Calculated properties

| Compound | Space group | Case | Theory | Remark | Result |
|---|---|---|---|---|---|
| thermal ALD of Rh on Rh(111) using RhCl3 and (CH3)2NNH2 | - | doses: 10 Pa for 2 s then 100 Pa for 10 s, with 5 s purges | a mean-field microkinetic model on rev-vdW-DF2 (worse than guessing on published processes) | this model missed its lab check; no growth of Rh; that may be false, as this functional puts deposition too far uphill; growth may be false, as a reactant would probably just condense | net Rh GPC at 100 °C 0.00 atoms/nm²; net Rh GPC at 200 °C 0.037 atoms/nm² |
| nitrogen substituting for oxygen in amorphous InGaZnO4 | - | mean over 6 sites with 1 In + 1 Ga + 1 Zn around the replaced O | HSE06 hybrid DFT | a learned potential made the glass; not checked against measurements, and a related check on crystals missed; the RPA puts such levels lower in energy | transition level ε(+/-) measured down from the CBM 0.87 eV |
| amorphous In-Ga oxide (In:Ga = 1:5) | - | In atom (bonded to 6 O; 3.74 Å from the defect) at interstitial H (charge +1; as a hydroxyl; nearest metals Ga at 2.3 Å, Ga at 2.4 Å, Ga at 2.5 Å, Ga at 2.8 Å and Ga at 3.4 Å) | HSE06 on r2SCAN geometries | such values missed their lab check, which had only other elements; a learned potential made the glass; includes a lasting rearrangement of the glass; the sign means little, as η is near 1 | ¹¹⁵In nuclear quadrupole coupling constant (C_Q) 111 MHz |
| 3C-SiC | F-43m | Pt on Si's site, charge +2, no free-carrier scattering | r2SCAN + T-matrix and Boltzmann transport | this method missed its lab check on dopants that give free carriers; the defect's scattering is probably a little low; rough, as it's largely extrapolated to long waves | lattice thermal conductivity at 300 K for a defect concentration of 1 × 10²¹ cm⁻³ 45.0 W/m·K |